Si(100) 2×1 with both atoms of every dimer bearing one H, etch step (*Ge)2(*SiH)SiH + F2(g) → (*Ge)(*SiH)SiHF + *GeF (F2 breaking the Si-Ge back bond; Ge in place of two of the site's Si neighbours), in-plane supercell area: 1.18 nm2 by r2SCAN+rVV10 => bond distance of the new Si–F bond in the final state 1.60 angstrom, bond distance of the new Ge–F bond in the final state 1.80 angstrom
(101)-oriented α-cristobalite SiO2 with 4.9 single surface silanol groups per square nanometer, etch step (*O)3SiF + CF4(g) → (*O)2SiF2 + *OCF3 (CF4 breaking the Si-O back bond), lateral cell size: 1.63 nm² by r2SCAN+rVV10 => bond length d_Si–F in the product for the bond formed in the reaction 1.56 angstrom, bond length d_O–C in the product for the bond formed in the reaction 1.35 angstrom